Computed values

compound & symmetry & functional & remark & D(E) averaged from about 0.4 eV below to about 0.4 eV above E_F [states/eV per atom] \\
\hline
In2GaSb3 & P3m1 & PBE+D3(BJ) & doubtful & 0.050 \\